Simulation summary

Cd<sub>2</sub>HgMg<sub>3</sub>S<sub>6</sub> in P3m1 | PET-MAD-S 1.6 (machine-learned potential) | K<sub>0</sub>: 58 GPa
InMgF3 in Pm-3m | TASK | reciprocal of the direction-averaged inverse hole effective mass: 1.581 m_0
PbSr<sub>2</sub>Te<sub>4</sub>Zn in P2/m | r²SCAN | electron effective mass: 0.30 m_0
CGaOY in R-3m | SOGGA | reciprocal of the direction-averaged inverse hole effective mass: 0.291 m_0
Al<sub>2</sub>CFe<sub>2</sub>La<sub>2</sub> in C2/m, +1.6% (001) biaxial strain | PBEsol | average DOS within approximately ±0.2 eV of the Fermi level: 0.759 states/eV per atom | strain energy: 4.381 meV atom⁻¹ | average of the two in-plane principal stresses (tension taken as positive): 2.385 GPa
gallium(III) telluride in P2<sub>1</sub>/m | PBEsol | volume: 29 A^3/atom
Au<sub>3</sub>HgMg<sub>2</sub>Y<sub>2</sub> in I4mm | PET-MAD-S 1.6 (machine-learned potential) | elastic constant C<sub>44</sub>: 29.14 GPa | Poisson's ratio ν<sub>H</sub> in the Hill approximation: 0.335 | isotropic aggregate V<sub>P</sub>: 3.156 km s⁻¹ | polycrystalline shear wave velocity: 1.573 km s⁻¹ | Debye temperature from elastic constants: 190.2 K
Ba<sub>4</sub>I<sub>2</sub>STe in P2/m | optB88-vdW | volume: 41 A^3/atom
AcHgIO<sub>6</sub> in P312 | DD-PBE0+SOC | calculated band gap: 3.9 eV
K2LiAs in R3m, on the lattice of K2LiSb | HSE06 | calculated band gap: 0.9 eV
PSeYZr in R3m | PBEsol | elastic constant C<sub>13</sub>: 78.68 GPa | elastic constant C<sub>33</sub>: 184.2 GPa | elastic constant C<sub>44</sub>: 80.36 GPa | Drude plasma energy ħω_p averaged over directions: 2.291 eV | intraband plasma energy for polarisation parallel to the basal plane: 2.571 eV | ħω_p,c: 1.591 eV
In2TeS4 in C2/m, -2.25% biaxial strain in the (001) plane | rVV10 | frequency of the lowest Γ-point optical mode (negative values denote imaginary frequencies): 15.77 cm⁻¹